DFT results

amorphous ZrO2 on amorphous Al2O3, Al atom (bonded to 4 O at 1.77 to 1.87 Å and 1 Al at 2.80 Å; 1.9 Å from the defect's centre; 3.8 Å into the amorphous Al2O3 from the interface) at an O vacancy (charge 0; 4.2 Å into the amorphous Al2O3 from the interface) in a stack by r2SCAN ΔSCF on HSE06 geometries (remark: atoms' shifts narrowly missed their lab check; one small model of the interface; the frozen core made Al's shifts 12% off in test molecules) => core-level Al 2p binding-energy shift (relative to the same atom without the defect) -0.21 eV
amorphous Al2O3 on amorphous InGa3Zn2O8, Al atom (bonded to 4 O at 1.76 to 2.02 Å and 1 S at 2.26 Å; bonded to the added S; 0.1 Å into the amorphous InGa3Zn2O8 from the interface) at an O vacancy with added S (charge 0; 0.6 Å into the amorphous Al2O3 from the interface) in a stack by r2SCAN ΔSCF on HSE06 geometries (remark: atoms' shifts narrowly missed their lab check; one small model of the interface; includes a wider rearrangement of the stack; the frozen core made Al's shifts 12% off in test molecules; includes this model's interface dipole) => core-level Al 2p binding-energy shift (relative to the mean line inside the amorphous Al2O3 without the defect) -0.52 eV
bilayer of a-HfO2 on top of a-Al2O3, Al atom (bonded to 3 O at 1.78 to 1.83 Å and 1 Al at 2.66 Å; 1.5 Å from the defect's centre; 4.7 Å into the amorphous Al2O3 from the interface) at an O vacancy (charge 0; 5.1 Å into the amorphous Al2O3 from the interface) in a stack by r2SCAN ΔSCF on HSE06 geometries (remark: atoms' shifts narrowly missed their lab check; one small model of the interface; the frozen core made Al's shifts 12% off in test molecules) => core-level Al 2p binding-energy shift (relative to the same atom without the defect) -0.97 eV
SiO2 on the polar faces of Al0.25Ga0.75N, Al atom (bonded to 1 O at 1.80 Å and 3 N at 1.85 to 1.88 Å; bonded to the added O; 1.5 Å into the Al0.25Ga0.75N from the interface at the N face (000-1) of Al0.25Ga0.75N) at an N dangling bond (backed by two Ga and one Al) with O in place of the N (charge 0; 1.1 Å into the Al0.25Ga0.75N from the interface at the N face (000-1) of Al0.25Ga0.75N) in a stack by r2SCAN ΔSCF on HSE06 geometries (remark: atoms' shifts narrowly missed their lab check; one small model of the interface; the frozen core made Al's shifts 12% off in test molecules) => core-level Al 2p binding-energy shift (relative to the same atom without the defect) 0.22 eV
wurtzite AlN (P63mc), Hf on Al's site next to Hf on Al's site, charge -2, atom: Al with 4 N at 1.76 to 1.90 Å, 3.4 Å from the defect by r2SCAN ΔSCF (remark: such values missed their lab check, which had only other elements) => core-level Al 2p binding-energy shift (relative to the perfect crystal) -1.54 eV, initial-state part of the Al 2p shift (relative to the perfect crystal) -1.41 eV, final-state (screening) part of the Al 2p shift (relative to the perfect crystal) -0.13 eV
α-Al2O3, La_Al-O_i complex, charge -2, atom: Al with 6 O at 1.77 to 2.31 Å, 3.9 Å from the defect by HSE06 ΔSCF on r2SCAN geometries (remark: such values missed their lab check, which had only other elements) => core-level Al 2p binding-energy shift (relative to the perfect crystal) -0.68 eV
amorphous Al2O3 on amorphous In3GaZn2O8, Al atom (bonded to 3 O at 1.81 to 1.84 Å and 1 Al at 2.77 Å; 1.5 Å from the defect's centre; 2.0 Å into the amorphous Al2O3 from the interface) at an O vacancy (charge 0; 2.1 Å into the amorphous Al2O3 from the interface) in a stack by PBEsol ΔSCF on HSE06 geometries (remark: atoms' shifts narrowly missed their lab check; one small model of the interface; the frozen core made Al's shifts 12% off in test molecules) => core-level Al 2p binding-energy shift (relative to the mean line inside the amorphous Al2O3 without the defect) -0.65 eV, initial-state part of the Al 2p shift (relative to the mean line inside the amorphous Al2O3 without the defect) 0.07 eV, final-state (screening) part of the Al 2p shift (relative to the mean line inside the amorphous Al2O3 without the defect) -0.72 eV
amorphous Al2O3 on β-Ga2O3(-201), Al atom (bonded to 4 O at 1.78 to 1.91 Å and 1 Al at 2.75 Å; 1.8 Å from the defect's centre; 4.0 Å into the amorphous Al2O3 from the interface) at an O vacancy (charge 0; 2.6 Å into the amorphous Al2O3 from the interface) in a stack by HSE06 ΔSCF (remark: atoms' shifts narrowly missed their lab check; one small model of the interface; the glass has partly ordered; the frozen core made Al's shifts 12% off in test molecules) => core-level Al 2p binding-energy shift (relative to the mean line inside the amorphous Al2O3 without the defect) -0.55 eV